At the r2SCAN level, an O atom (bonded to 3 Ga; 3.87 Å from the defect) at interstitial H (charge -1; as a hydroxyl; nearest metals Ga at 2.3 Å, Ga at 2.7 Å, Ga at 2.7 Å, Ga at 2.7 Å and In at 2.8 Å) in amorphous indium-gallium oxide (1:5 In:Ga) (remark: such values missed their lab check; a learned potential made the glass; metals trap two of the electrons, and in HSE06 such forms are almost never as stable as charge +1; includes a lasting rearrangement of the glass; the sign means little, as η is near 1) shows a NQCC C_Q for ¹⁷O of 3.76 MHz and an asymmetry parameter η of the electric field gradient tensor of 0.97.

According to LAK on r2SCAN geometries, an O atom (bonded to 2 In, 1 Ga and 1 Zn; 2.81 Å from the defect) at interstitial H (charge +1; as a hydroxyl; nearest metals Ga at 2.4 Å, Zn at 2.5 Å, In at 2.6 Å, In at 2.8 Å and Zn at 3.4 Å) in amorphous In-Ga-Zn-O (In:Ga:Zn = 1:4:1) (remark: such values missed their lab check; a learned potential made the glass) has a NQCC C_Q for ¹⁷O of 3.66 MHz.

According to LAK on r2SCAN geometries, an O atom (bonded to 2 In and 2 Zn at 2.00 to 2.25 Å) in amorphous indium-zinc oxide (2:1 In:Zn) (no defects, quench #5) (remark: such values missed their lab check; a learned potential made the glass) has a NQCC C_Q for ¹⁷O of 1.89 MHz.

At the LAK on r2SCAN geometries level, an O atom (bonded to 2 Ga and 2 Zn at 1.92 to 2.11 Å) in amorphous gallium-zinc oxide (1:1 Ga:Zn) (no defects, quench #6) (remark: such values missed their lab check; a learned potential made the glass) shows a NQCC C_Q for ¹⁷O of 1.92 MHz.

At the LAK on r2SCAN geometries level, an O atom (bonded to 2 In, 1 Ga and 1 Zn; 3.05 Å from the defect) at interstitial H (charge -1; as H on metal; nearest metals In at 1.8 Å, Ga at 1.9 Å, In at 2.5 Å, Zn at 2.6 Å and In at 3.2 Å) in amorphous In-Ga-Zn-O (In:Ga:Zn = 2:3:1) (remark: such values missed their lab check; a learned potential made the glass; usually not the lowest form at this charge) shows a NQCC C_Q for ¹⁷O of 5.35 MHz.

At the HSE06 on r2SCAN geometries level, an O atom (bonded to 1 Ga and 3 Zn; 3.28 Å from the defect) at an O vacancy holding one H (charge -1; as H on metal; the missing O was bonded to 2 Ga and 2 Zn; nearest metals Zn at 1.8 Å, Zn at 2.2 Å, Ga at 2.7 Å, Ga at 3.1 Å and Ga at 3.4 Å) in amorphous In-Ga-Zn-O (In:Ga:Zn = 1:3:6) (remark: such values missed their lab check; a learned potential made the glass; it may ionize in a larger cell; metals trap two of the electrons, and in HSE06 such forms are almost never as stable as charge +1) shows a NQCC C_Q for ¹⁷O of 3.56 MHz.

According to LAK on r2SCAN geometries, an O atom (bonded to 2 In and 1 Ga at 1.82 to 2.11 Å) in amorphous In-Ga oxide (In:Ga = 3:1) (defect-free, quenched sample 7) (remark: such values missed their lab check; a learned potential made the glass) has a NQCC C_Q for ¹⁷O of 5.03 MHz.

According to LAK on r2SCAN geometries, an O atom (bonded to 2 In and 1 Ga at 1.83 to 2.16 Å) in amorphous indium-gallium oxide (2:1 In:Ga) (no defects, quench #5) (remark: such values missed their lab check; a learned potential made the glass) has a NQCC C_Q for ¹⁷O of 4.89 MHz.

According to r2SCAN with semicore states, an O atom (bonded to 3 Ga at 1.85 to 1.89 Å) in Ga₂O₃ in the amorphous phase (no defects, quench #6) (remark: such values missed their lab check; a learned potential made the glass) has a NQCC C_Q for ¹⁷O of 5.42 MHz.

At the LAK on r2SCAN geometries level, an O atom (bonded to 1 In and 2 Ga at 1.84 to 2.23 Å) in amorphous In-Ga-Zn-O (In:Ga:Zn = 3:2:1) (no defects, quench #4) (remark: such values missed their lab check; a learned potential made the glass) shows a NQCC C_Q for ¹⁷O of 3.86 MHz.

According to HSE06 on r2SCAN geometries, an O atom (neighbours Ga at 1.85 Å (which has 4 O), Zn at 1.91 Å (4 O), In at 2.16 Å (5 O); 1.68 Å from the defect) at an O vacancy (charge +2; the missing O was bonded to 1 In, 1 Ga and 2 Zn; nearest metals Zn at 1.9 Å, Ga at 2.0 Å, Zn at 2.4 Å, In at 2.5 Å and Ga at 3.2 Å) in amorphous InGaZnO4 (remark: such values missed their lab check; a learned potential made the glass) has a NQCC C_Q for ¹⁷O of 4.52 MHz and an asymmetry parameter η of the electric field gradient tensor of 0.69.

At the r2SCAN level, an O atom (bonded to 2 Ga and 1 Zn; 2.98 Å from the defect) at an O vacancy holding one H (charge +1; as H on metal; the missing O was bonded to 3 Ga; nearest metals Ga at 1.6 Å, Ga at 2.7 Å, Ga at 3.2 Å, Ga at 3.4 Å and Zn at 3.4 Å) in amorphous Ga-Zn oxide (Ga:Zn = 2:1) (remark: such values missed their lab check; a learned potential made the glass) shows a NQCC C_Q for ¹⁷O of 5.37 MHz and an asymmetry parameter η of the electric field gradient tensor of 0.40.

At the LAK on r2SCAN geometries level, an O atom (bonded to 3 Ga; 3.58 Å from the defect) at an O vacancy (charge +2; the missing O was bonded to 3 Ga; nearest metals Ga at 2.0 Å, Ga at 2.2 Å, Ga at 2.2 Å, Ga at 3.1 Å and Ga at 3.6 Å) in amorphous gallium-zinc oxide (5:1 Ga:Zn) (remark: such values missed their lab check; a learned potential made the glass; the sign means little, as η is near 1) shows a NQCC C_Q for ¹⁷O of -3.61 MHz.

At the HSE06 on r2SCAN geometries level, an O atom (bonded to 4 Zn; 3.08 Å from the defect) at an O vacancy (charge 0; the missing O was bonded to 4 Zn; nearest metals Zn at 1.5 Å, Zn at 1.7 Å, Zn at 2.4 Å, Zn at 2.9 Å and Zn at 3.0 Å) in amorphous gallium-zinc oxide (1:5 Ga:Zn) (remark: such values missed their lab check; a learned potential made the glass; includes a lasting rearrangement of the glass) shows a NQCC C_Q for ¹⁷O of -2.18 MHz.

At the LAK on r2SCAN geometries level, an O atom (bonded to 2 In and 1 Ga at 1.79 to 2.14 Å) in amorphous In-Ga-Zn-O (In:Ga:Zn = 4:1:1) (no defects, quench #7) (remark: such values missed their lab check; a learned potential made the glass) shows a NQCC C_Q for ¹⁷O of 4.93 MHz.

At the LAK on r2SCAN geometries level, an O atom (bonded to 2 Ga and 1 Zn; 3.96 Å from the defect) at interstitial H (charge -1; as a hydroxyl; nearest metals Ga at 2.4 Å, Ga at 2.5 Å, Zn at 2.8 Å, Ga at 2.8 Å and Zn at 3.3 Å) in amorphous gallium-zinc oxide (1:2 Ga:Zn) (remark: such values missed their lab check; a learned potential made the glass; it may ionize in a larger cell; metals trap two of the electrons, and in HSE06 such forms are almost never as stable as charge +1; includes a lasting rearrangement of the glass) shows a NQCC C_Q for ¹⁷O of 4.80 MHz.

At the HSE06 on r2SCAN geometries level, an O atom (of a hydroxyl; neighbours Ga at 1.96 Å (which has 5 O), In at 2.18 Å (6 O), In at 2.60 Å (4 O); H at 0.979 Å; 0.98 Å from the defect) at interstitial H (charge -1; as a hydroxyl; nearest metals Ga at 2.5 Å, In at 2.7 Å, Ga at 3.1 Å, In at 3.2 Å and Ga at 3.2 Å) in amorphous indium-gallium oxide (1:2 In:Ga) (remark: such values missed their lab check; a learned potential made the glass; the structure isn't a minimum in HSE06; metals trap two of the electrons, and in HSE06 such forms are almost never as stable as charge +1; includes a lasting rearrangement of the glass) shows a NQCC C_Q for ¹⁷O of -6.01 MHz and an asymmetry parameter η of the electric field gradient tensor of 0.87.

At the HSE06 on r2SCAN geometries level, an O atom (bonded to 1 In and 2 Ga; 3.17 Å from the defect) at interstitial H (charge -1; as a hydroxyl; nearest metals In at 2.6 Å, In at 2.6 Å, Ga at 2.7 Å, Ga at 2.8 Å and Ga at 3.0 Å) in amorphous In-Ga-Zn-O (In:Ga:Zn = 1:2:1) (remark: such values missed their lab check; a learned potential made the glass; metals trap two of the electrons, and in HSE06 such forms are almost never as stable as charge +1; includes a lasting rearrangement of the glass) shows a NQCC C_Q for ¹⁷O of 6.04 MHz.

According to r2SCAN with semicore states, an O atom (bonded to 2 In and 1 Zn at 1.92 to 2.09 Å) in amorphous In-Zn oxide (In:Zn = 5:1) (defect-free, quenched sample 6) (remark: such values missed their lab check; a learned potential made the glass) has a NQCC C_Q for ¹⁷O of 4.67 MHz.

According to HSE06 on r2SCAN geometries, an O atom (bonded to 1 In and 2 Ga; 3.60 Å from the defect) at an O vacancy with one H 2.2 Å away (charge -1; as H on metal; the missing O was bonded to 3 Ga; the metals nearest to the vacant site are Ga at 1.6 Å, Ga at 1.6 Å, Ga at 2.5 Å, Ga at 3.2 Å and Ga at 3.3 Å) in amorphous In-Ga-Zn-O (In:Ga:Zn = 1:3:2) (remark: such values missed their lab check; a learned potential made the glass; metals trap two of the electrons, and in HSE06 such forms are almost never as stable as charge +1) has a NQCC C_Q for ¹⁷O of 5.26 MHz.